Simulation summary

With r2SCAN, we obtain for CsCdPO4 [P63] a magnetic moment of 0.0 μB/atom.
Calculations on BiTh2N2 [I4/mmm] with HSE06 yield a magnetic moment of 0.0 μB/atom.
Calculations on huttonite (ThSiO₄) with r2SCAN+rVV10 yield a magnetic moment of 0.0 μB/atom.
Calculations on Pb(AsF₆)F₃ [C2/c] with optB86b-vdW yield a magnetic moment of 0.0 μB/atom.